{"formula": "Cs4BeAsP", "sg": "R3m", "xc": "PBE0+SOC", "bulk modulus K [GPa]": 14}